Computed values

## langasite Ba3Fe3Si2TaO14, neutral tantalum-on-silicon antisite defect, vs. pure elements, 46 atoms/cell
HSE06 results
remark: not the ground state; doubtful: it includes the strain energy of another functional's geometry
formation enthalpy: 1.3 eV

## Ni7Ge2Si (I4/mmm), (100) surface, 7.2 Å film
r²SCAN results
mean NN distance: 2.295 angstrom
geometric slab thickness excluding atomic radii: 6.483 angstrom
minimum interatomic distance: 2.221 angstrom

## Bi2SnGa2 (No. 139), lead-on-tin substitution, 1 out of 5
PBEsol results
cell length a: 3.832 angstrom
c lattice constant: 17.50 angstrom
mean distance between the dopant and its 8 nearest neighbours: 3.352 angstrom
relative change in volume per atom: 0.584 %

## ULiO3 (11-20) surface (No. 161), 10.8 Å slab
PBEsol results
electron affinity: 3.4 eV

## Cu6Co (No. 166)
PBEsol results
bulk elastic modulus: 177 GPa

## Pt5Ni2Si (Pbam), neutral Pt vacancy (next to 4 Ni, 7 Pt and 1 Si), 32-atom cell
r2SCAN+rVV10 results
average DOS within approximately ±0.4 eV of the Fermi level: 0.684 states/eV per atom
spin polarisation near the Fermi level: -42.84 %
net magnetic moment of the simulation cell (spin only): 10.94 Bohr magnetons
largest single-site spin moment (m_max): 1.116 Bohr magnetons

## CeCs2Cl6 (0001) surface (No. 164), 12.0 Å slab
HSE06 results
VBM depth below vacuum: 7.9 eV

## Bi3SbSe3 (No. 11), germanium-on-bismuth substitution (next to 1 Sb and 5 Se), 1 out of 12
r²SCAN results
cell length a: 9.092 angstrom
b lattice parameter: 4.228 angstrom
c lattice constant: 12.23 angstrom
mean distance between the dopant and its 6 nearest neighbours: 2.797 angstrom
relative change in volume per atom: 1.708 %

## In3B2PAs4 (100) surface (No. 44), 7.6 Å slab
mBEEF results
remark: doubtful: it includes the strain energy of another functional's geometry
surface energy σ: 0.3 J/m^2

## SnTaSSe3, free-standing 2D crystal
AM05 results
average DOS within approximately ±0.4 eV of the Fermi level: 0.331 states/eV per atom

## Ni2PdSi3 (No. 99), antimony-on-silicon substitution (site 1 of 6), 1 out of 24
LDA results
average DOS within approximately ±0.4 eV of the Fermi level: 0.342 states/eV per atom

## GaIrYLa (No. 38)
r²SCAN results
E_form: -0.8 eV per atom

## NbCrPt6 (P4/mmm), neutral Nb vacancy, 32-atom cell
PBEsol+DMFT results
maximum dynamically screened moment of a d shell in the paramagnetic state: 3.942 Bohr magnetons
largest instantaneous d-electron local moment: 4.096 Bohr magnetons

## HgGeS (P3m1), (11-20) surface, 5.3 Å film
r²SCAN results
electron affinity: 4.2 eV

## Al3Ga2ScN6 (No. 156), sulfur-on-nitrogen substitution (site 4 of 6), 1 out of 18
HSE06 results
remark: doubtful: the cell isn't fully relaxed
energy of substitution: 2.8 eV

## InTi3, slab model of the (001) surface, ~10 Å thick ({10-10} of the parent hexagonal lattice), outermost In replaced by Ga
HSE06 results
average DOS within approximately ±0.2 eV of the Fermi level: 0.675 states/eV per atom